Simulation summary

[ωB97M-V//ωB97X-D3(BJ)] gaseous TaCl4(NiPr2), name: tetrachloro(diisopropylamido)tantalum: change in the anion's energy on relaxing from the neutral's geometry = -0.25 eV